Computed values

compound  case  method  remark  result
hydroxylated monoclinic HfO2(-111), with 2.3 terminal OH and 2.3 bridging OH per nm²  Si atom (in C5H12CuSi; bonded to 4 C) of the adsorbed product of the step O-H* + Cu(hfac)(vtms) → O-Cu(vtms)* + Hhfac (vtms = vinyltrimethylsilane), coverage 0.76 per nm²  HSE06 ΔSCF on r2SCAN+rVV10 geometries  its lab check passed, but had no case like this; the product may have lower forms  Si 2p3/2 binding energy (referenced to the vacuum level of the adsorbate-free surface, calibrated to one measured line) 105.46 eV
(100) germanium substrate, originally bare with buckled dimers in a p(2×2) pattern, that has taken up 3.1 × 10¹⁴ HF/cm²  recoil ejection of GeF from the surface, one run with GeF recoiling as a unit at an initial 6.811 eV along the outward normal, bound to the surface by 3 Ge–Ge bonds, its Ge starting 1.66 Å below the uppermost atom, 1.28 nm² supercell at 0 K  r2SCAN molecular dynamics  -  magnetic moment summed over the atomic spheres of the GeF at 14.8 fs 0.00 μB; magnetic moment summed over the atomic spheres of the GeF at 29.8 fs 0.00 μB; magnetic moment summed over the atomic spheres of the GeF at 46.3 fs 0.00 μB; magnetic moment summed over the atomic spheres of the GeF at 67.3 fs 0.03 μB; magnetic moment summed over the atomic spheres of the GeF at 89.8 fs 0.00 μB; magnetic moment summed over the atomic spheres of the GeF at 115.3 fs 0.00 μB